Compound & Symmetry & Method & Remark & Result & expt. \\
\hline
Mn9Cu2Al5 & R-3m & r²SCAN & - & largest local moment 3.70 μ_B; saturation magnetisation μ_0M_s 0.46 T; modulus of the electron spin polarization P(E_F) 40 %; energy change from FM to the most stable non-FM ordering -114 meV per magnetic atom & - \\
TiMo2Al5Si & C2 & r²SCAN & - & largest local moment 0.34 μ_B; saturation magnetisation μ_0M_s 0.06 T; modulus of the electron spin polarization P(E_F) 24 %; energy change from FM to the most stable non-FM ordering 7 meV per magnetic atom & - \\
Mn₁₅O₁₆ & Immm & r²SCAN+U & the magnetic order is undecided & largest local moment 4.24 μ_B; saturation magnetisation μ_0M_s 0.17 T; energy change from FM to the most stable non-FM ordering -57 meV per magnetic atom & - \\
MnGa₂ & P1̄ & r²SCAN & - & largest local moment 3.47 μ_B; saturation magnetisation μ_0M_s 0.00 T; modulus of the electron spin polarization P(E_F) 0.00 %; energy change from FM to the most stable non-FM ordering -178 meV per magnetic atom & - \\
CuV(PO₄)₂ & P2₁/m & r²SCAN & the magnetic order is undecided & largest local moment 0.82 μ_B; saturation magnetisation μ_0M_s 0.00 T; energy change from FM to the most stable non-FM ordering -9 meV per magnetic atom & - \\
FeMo3S4 & P-1 & r²SCAN & - & largest local moment 3.28 μ_B; saturation magnetisation μ_0M_s 0.00 T; energy change from FM to the most stable non-FM ordering -24 meV per magnetic atom & - \\
KNaLa₂TiVO₈ & P4mm & r²SCAN & - & largest local moment 0.66 μ_B; saturation magnetisation μ_0M_s 0.00 T; energy change from FM to the most stable non-FM ordering -70 meV per magnetic atom & - \\
Ca₃Mn₂Si₃O₁₂ & C2/c & HSE & - & largest local moment 3.37 μ_B; saturation magnetisation μ_0M_s 0.11 T; energy change from FM to the most stable non-FM ordering -1 meV per magnetic atom & - \\
Mo₇Si₁₅BAsO₄₈ & P1 & r²SCAN+U & the magnetic order is undecided & largest local moment 1.06 μ_B; saturation magnetisation μ_0M_s 0.05 T; energy change from FM to the most stable non-FM ordering -3.3 meV per magnetic atom & - \\
HfZrCuZn₂Al & Cm & r²SCAN & - & largest local moment 0.67 μ_B; saturation magnetisation μ_0M_s 0.25 T; modulus of the electron spin polarization P(E_F) 3 %; energy change from FM to the most stable non-FM ordering 17 meV per magnetic atom & - \\
GdV₃O₆ & P2₁2₁2₁ & r²SCAN & - & largest local moment 6.84 μ_B; saturation magnetisation μ_0M_s 0.27 T; energy change from FM to the most stable non-FM ordering -17 meV per magnetic atom & - \\
Cu₂₃O₁₂ & P3̄m1 & r²SCAN+U+rVV10 & the magnetic order is undecided & largest local moment 0.09 μ_B; saturation magnetisation μ_0M_s 0.02 T; modulus of the electron spin polarization P(E_F) 72 % & - \\
MnTa₃S₆ & P6₃/mcm & r²SCAN+rVV10 & - & largest local moment 4.11 μ_B; saturation magnetisation μ_0M_s 0.28 T; modulus of the electron spin polarization P(E_F) 43 %; energy change from FM to the most stable non-FM ordering 17 meV per magnetic atom & - \\
CoPd₂ & P3̄m1 & r²SCAN & - & largest local moment 2.26 μ_B; saturation magnetisation μ_0M_s 0.76 T; modulus of the electron spin polarization P(E_F) 74 %; energy change from FM to the most stable non-FM ordering 18 meV per magnetic atom & - \\
Na₇Be₈GaCmO₄(AsO₄)₇ & C2 & PBE0 & the magnetic order is undecided & largest local moment 6.43 μ_B; saturation magnetisation μ_0M_s 0.12 T & - \\
LiSr₅GdMg₅O₁₂ & P1̄ & r²SCAN & - & largest local moment 6.87 μ_B; saturation magnetisation μ_0M_s 0.00 T; energy change from FM to the most stable non-FM ordering -1 meV per magnetic atom & - \\
Sr₅Bi₃ & P6₃/mcm & r²SCAN+rVV10 & the magnetic order is undecided & largest local moment 0.06 μ_B; saturation magnetisation μ_0M_s 0.04 T; modulus of the electron spin polarization P(E_F) 27 % & - \\
HoNb₄Se₈ & P6₃/mmc & r²SCAN+rVV10 & 4f moments left out; the magnetic order is undecided & largest local moment 0.09 μ_B; saturation magnetisation μ_0M_s 0.02 T; modulus of the electron spin polarization P(E_F) 21 %; energy change from FM to the most stable non-FM ordering 2 meV per magnetic atom & - \\
Ge₃₉TcTe₈Se₃₂ & P1 & r²SCAN & - & largest local moment 3.45 μ_B; saturation magnetisation μ_0M_s 0.00 T; energy change from FM to the most stable non-FM ordering -3 meV per magnetic atom & - \\
MoZn₄In₈Sn₃P₁₆ & P4̄m2 & r²SCAN & the magnetic order is undecided & largest local moment 1.16 μ_B; saturation magnetisation μ_0M_s 0.03 T; energy change from FM to the most stable non-FM ordering -7 meV per magnetic atom & - \\
BaLa₁₂Sn₂TcO₂₄ & R3̄ & r²SCAN & the magnetic order is undecided & largest local moment 0.73 μ_B; saturation magnetisation μ_0M_s 0.02 T; energy change from FM to the most stable non-FM ordering 0.0 meV per magnetic atom & - \\
spinel ZnFe2O4 & Fd-3m & HSE & - & largest local moment 4.06 μ_B; saturation magnetisation μ_0M_s 1.55 T & ordered moment = 4 μB (spinel, for Fe, extrapolated to 0 K); ZnFe2O4 (cubic spinel, Fd-3m): saturation magnetisation = 0.289 T (film, nanostructure, 298 K, as-sputtered in 27 mTorr O2, nanocrystalline, cation-disordered) \\
Eu6ClF13 & P3 & r²SCAN & the magnetic order is undecided & largest local moment 6.48 μ_B; saturation magnetisation μ_0M_s 1.42 T; modulus of the electron spin polarization P(E_F) 100 %; energy change from FM to the most stable non-FM ordering 0.0 meV per magnetic atom & - \\
Cr₂ZrTe₄ & P31m & r²SCAN+rVV10 & - & largest local moment 3.65 μ_B; saturation magnetisation μ_0M_s 0.00 T; modulus of the electron spin polarization P(E_F) 0.00 %; energy change from FM to the most stable non-FM ordering -7 meV per magnetic atom & - \\
CsLi₃Ba₄As₃ & P6̄m2 & r²SCAN+rVV10 & - & largest local moment 0.15 μ_B; saturation magnetisation μ_0M_s 0.03 T; modulus of the electron spin polarization P(E_F) 16 % & - \\
SnVO₄ & Cmmm & HSE & the magnetic order is undecided & largest local moment 0.81 μ_B; saturation magnetisation μ_0M_s 0.18 T; energy change from FM to the most stable non-FM ordering 0.0 meV per magnetic atom & - \\
Ac2FeGaO6 & C2/m & HSE & - & largest local moment 4.02 μ_B; saturation magnetisation μ_0M_s 0.00 T; energy change from FM to the most stable non-FM ordering -24 meV per magnetic atom & - \\
Ni₃GaTe₂ & P6₃/mmc & r²SCAN & - & largest local moment 0.45 μ_B; saturation magnetisation μ_0M_s 0.02 T; modulus of the electron spin polarization P(E_F) 2 % & - \\
FeIr₂Ga₂Al & P4/nmm & r²SCAN & the magnetic order is undecided & largest local moment 2.65 μ_B; saturation magnetisation μ_0M_s 0.38 T; modulus of the electron spin polarization P(E_F) 12 %; energy change from FM to the most stable non-FM ordering 3 meV per magnetic atom & - \\
YCoSi & Pnma & r²SCAN & - & largest local moment 1.09 μ_B; saturation magnetisation μ_0M_s 0.00 T; modulus of the electron spin polarization P(E_F) 0.00 %; energy change from FM to the most stable non-FM ordering -40 meV per magnetic atom & - \\
Cs₅Sc₂Te₄ & P3̄m1 & r²SCAN+rVV10 & the magnetic order is undecided & largest local moment 0.17 μ_B; saturation magnetisation μ_0M_s 0.04 T; modulus of the electron spin polarization P(E_F) 23 % & - \\
Cs₄Au₃ & R3̄m & vdW-DF-cx & the magnetic order is undecided & largest local moment 0.03 μ_B; saturation magnetisation μ_0M_s 0.02 T; modulus of the electron spin polarization P(E_F) 5 % & - \\